DFT results

With r²SCAN, we obtain for the 121Sb Mössbauer spectrum of tetragonal Ba2Pt4InSb3 [P-4m2, #115] a mean isomer shift against InSb of 0.98 mm/s. With r2SCAN+rVV10, we obtain for the 121Sb Mössbauer spectrum of In2SnSb3 [Cc] a mean isomer shift against InSb of -0.39 mm/s. Calculations on the 121Sb Mössbauer spectrum of Sr2Ir3PtSb4 [P-4m2] with r²SCAN yield a mean isomer shift against InSb of 1.88 mm/s. With r²SCAN, we obtain for the 121Sb Mössbauer spectrum of monoclinic Hf2TiPd4Sb4 [Pm, #6] a mean isomer shift against InSb of 1.75 mm/s. With r²SCAN, we obtain for the 121Sb Mössbauer spectrum of triclinic Li4Ti3V3Sb2O16 [P1, #1] a mean isomer shift against InSb of -7.03 mm/s. With r²SCAN, we obtain for the 121Sb Mössbauer spectrum of rhombohedral PrSb5O12 [R-3m, #166] a mean isomer shift against InSb of 3.42 mm/s. With r²SCAN, we obtain for the 121Sb Mössbauer spectrum of Zr2CuSb3 [P-4m2] a mean isomer shift against InSb of 0.67 mm/s. Calculations on the 121Sb Mössbauer spectrum of tetragonal La2MgNi3Sb4 [P-4m2, #115] with r²SCAN yield a mean isomer shift against InSb of 1.26 mm/s. With r²SCAN, we obtain for the 121Sb Mössbauer spectrum of Sc5Zr5Sb6 [Amm2] a mean isomer shift against InSb of 1.95 mm/s. With r2SCAN+rVV10, we obtain for the 121Sb Mössbauer spectrum of monoclinic Sr3Pd2Sb4 [C2/m, #12] a mean isomer shift against InSb of -0.09 mm/s. Calculations on the 121Sb Mössbauer spectrum of monoclinic NiPtSb4 [P2/m, #10] with r²SCAN yield a mean isomer shift against InSb of -0.68 mm/s. Calculations on the 121Sb Mössbauer spectrum of triclinic Au3BiSb [P-1, #2] with r²SCAN yield a mean isomer shift against InSb of -3.32 mm/s.